* MgPSe3 on InSe: HSE06 with r2SCAN's spin-orbit shift calculated bandgap of the bottom layer 2.388 eV, calculated bandgap of the top layer 3.039 eV
* Pt-for-Al substitution at the interface of an Al(001) film on Si(001), at a coverage of 1.69 × 10¹⁴ atoms cm⁻²: r²SCAN (remark: an idealized interface; this method failed its lab check) Schottky barrier height for electrons, φBn 0.61 eV, p-type Schottky barrier height 0.17 eV
* Na(110) on Ti5Si3(10−10) (Mn5Si3 structure): r2SCAN+rVV10 work of separation W_sep 1.23 J/m^2, interfacial work of adhesion (bounded above by 2γ of the metal) 0.53 J/m^2, Young's contact angle 0 degrees, film–substrate separation 2.39 Å
* Fd-3m Y2Ti2O7(100) on P2/c ScTaO4(010): r2SCAN+rVV10 work of separation W_sep 1.49 J/m^2, minimum atom–atom distance between film and substrate 2.01 Å, interface dipole potential 0.29 eV
* Si(111)/IrSi(001) heterointerface with P atoms occupying Si sites, at a coverage of 1.3 × 10¹⁴ atoms cm⁻²: r²SCAN (remark: the contact is strongly strained; an idealized interface; this method failed its lab check) ΔE (substituting for Si in bulk IrSi, relative to the main interface site) 0.65 eV
* Pca21 ZrO2(100) on Pnma GeS(001): r2SCAN+rVV10 work of separation W_sep 0.43 J/m^2, minimum atom–atom distance between film and substrate 2.01 Å, interface dipole potential 0.04 eV
* crystalline Nb3Be on amorphous HfO2: r2SCAN with HSE06 band edges (remark: a learned potential made the glass; doubtful) Schottky barrier height for holes 4.149 eV
* BaZrN2(001)/PdSe2(001) heterojunction: r2SCAN+rVV10 with HSE06 band edges valence band offset of the film with respect to the substrate 0.13 eV
* Ca2Ge(100) on a Si2N2O(010) substrate: r2SCAN+rVV10 work of separation W_sep 2.56 J/m^2, minimum atom–atom distance between film and substrate 2.32 Å, interface dipole potential -1.35 eV
* TiO2(101) (P4_2/mnm) on a La2Pd2O5(110) substrate: r2SCAN+rVV10 work of separation W_sep 1.71 J/m^2, minimum atom–atom distance between film and substrate 1.90 Å
* Hf substituting for Si at the SiO2/4H-SiC(0001) interface, at a coverage of 1.74 × 10¹⁴ atoms cm⁻²: r²SCAN (remark: a nearly equal site gives another shift; an idealized interface; this method failed its lab check) interface segregation energy relative to bulk 4H-SiC -3.20 eV
* Pm-3m ScRh3(110) on Pmc21 ScAlN2(110) [wurtzite (10-10)]: r2SCAN+rVV10 with HSE06 band edges (remark: this method failed a lab check: a barrier's change between two metals on one substrate) Schottky barrier height for electrons 2.21 eV, Schottky barrier height for holes 2.00 eV
* Hf5Si3 deposited on Si(110), with As segregated at the interface: r2SCAN with HSE06 band edges (remark: this method failed its lab check) Schottky barrier height for electrons 0.17 eV, Schottky barrier height for holes 0.95 eV
* Co2AlSi2(01-11) on an YScO3(001) substrate: r2SCAN+rVV10 minimum atom–atom distance between film and substrate 1.70 Å, interface dipole potential 1.60 eV
* crystalline NbTa deposited on a-Al2O3: r2SCAN with HSE06 band edges (remark: a learned potential made the glass; doubtful) Schottky barrier height for holes 4.307 eV
* Au(100) on a SnO(001) substrate: r2SCAN+rVV10 minimum atom–atom distance between film and substrate 2.58 Å, interface dipole potential 1.23 eV